Q: What does PW91 give for InAlN2 (P4/mmm)?
A: The theoretical smallest valence-to-conduction band gap at the same k-point is 2.212 eV.
Measurements on Al0.5In0.5N (alloy, wurtzite, P63mc) find an optical gap of 2.56 eV (film, sputtered on sapphire, degenerate n-type 10^20-10^21 cm-3, Burstein-Moss shifted).